First-principles data

The reaction PCl3(g) → PCl2* + Cl* (dissociative adsorption; PCl2 goes to the Ge adatom and Cl to the Ge rest atom) at an adatom and the nearest rest atom (bare Ge and bare Ge) on clean Ge(111)-(2×2) with adatoms (1.66 nm² slab cell) was studied in r2SCAN+rVV10, where its length of the new P-Ge bond in the product equals 2.41 Å and its length of the new Cl-Ge bond in the product equals 2.20 Å.